Simulation summary

formula & space group & case & theory & remark & result \\
\hline
substitutional B on the Si site with added H near the SiO2/Si(001) interface & - & 7.8 Å on the silicon side of interface no. 1 & HSE06 & one site in one model; one charge is only metastable; this method missed its lab check & (0/-1) charge transition level above the Si VBM 1.34 eV \\
wurtzite zinc monoxide & P63mc, No. 186 & N–S defect pair (N(O)–S(O)), charge +2, spin 1/2, about C1 symmetry, nucleus: S with 1 N at 1.67 Å and 3 Zn at 2.33 to 2.38 Å, part of the defect, 1.67 Å from the atom with the most spin & DD-PBE0 on HSE06 geometries & - & CQ(³³S) 31.1 MHz; spin density integrated over the atom's Voronoi cell 0.338 electrons \\
a free-standing (112) film of 8 cation layers cut from tetragonal (P42/nmc) HfO2 & - & indexed on a 3.6 × 3.6 × 5.2 Å cell, with 3 NH3 taken up on each face per 36 Å² cell & PBEsol on r2SCAN+rVV10 geometries & not checked against measurements; the film left that phase as it relaxed, and what it became depends on the search & surface excess energy per unit area relative to the parent crystal and gaseous NH3 at 0 K, averaged over both sides -0.066 J/m2 \\
the reaction HCOOH* → HCOO* + H* on Rh(211) precovered with 1.7 (MeCp) per nm² & - & 1.78 nm² cell & r2SCAN+rVV10//rev-vdW-DF2 & not checked against measurements; the layer has a lower arrangement that the search missed; the slab's lower magnetic state isn't used & reaction energy at infinite separation of the adsorbed species -1.13 eV \\
hydroxylated monoclinic ZrO2(-111), with 4.5 bridging OH per nm² & - & C atom (in C4H12HfN2; bonded to 3 H and N; one of 4 alike) of the adsorbed product of the step O-H* + O-Hf(NMe2)3* → (O)2Hf(NMe2)2* + HNMe2 (earlier: Hf(NMe2)4 binds at O-H and loses NMe2 as HNMe2), coverage 0.75 per nm² & HSE06 ΔSCF on r2SCAN+rVV10 geometries & not checked against measurements; the product may have lower forms & C 1s binding-energy shift relative to gas-phase Hf(NMe2)4 (C bonded to 3 H and N), averaged over 8 atoms of this kind -0.87 eV \\
BN & F-43m & Be on B's site next to a vacancy of N, charge +1, spin 1/2, about C3v symmetry, nucleus: B with 4 N at 1.55 to 1.61 Å, 2.4 Å from the atom with the most spin, mean of 3 alike & DD-PBE0 on HSE06 geometries & - & a_iso(¹¹B) 4.08 MHz; axial part b of the boron-11 hyperfine tensor (where A∥ = a + 2b) 0.83 MHz; CQ(¹¹B) 0.71 MHz; spin density integrated over the atom's Voronoi cell 0.006 electrons \\
solution-phase oxidation by ClO⁻ of the Ge–Si linkage in GeH2(OH)–SiH3 (a cluster mimicking SiGe, with water as solvent) & - & 3 additional explicit water molecules, 1 M etchant, stepwise oxidation, alternative to the lowest pathway found & LC-ωPBE-D3(BJ)/SMD//B3LYP-D4 & this method missed its lab check; only the oxidant's O transfer was searched, and its Cl transfer may be much faster; ωB97M-V's barriers for Ge and SiGe are far above those from measured etch rates & largest free energy barrier at 25 °C measured from the reactants or any preceding minimum 73.1 kJ/mol \\
amorphous multicomponent oxide with In, Ga and Zn cations in a mole ratio of 3:1:1 & - & O atom (neighbours Ga at 1.89 Å (which has 4 O), In at 2.17 Å (6 O), In at 2.20 Å (6 O), In at 2.29 Å (5 O)), defect-free, melt-quenched sample 6, broadened by 1 eV, energy scale aligned to the experimental peak of ZnO & LAK with a full core hole on r2SCAN geometries & not checked against measurements; a learned potential made the glass & oxygen K-edge photoabsorption cross section at peak 1 of 3 0.81 Mb; O K-edge absorption cross section at the 2nd of 3 peaks 0.95 Mb; photoabsorption cross-section σ at the 3rd of 3 O K-edge peaks 0.47 Mb \\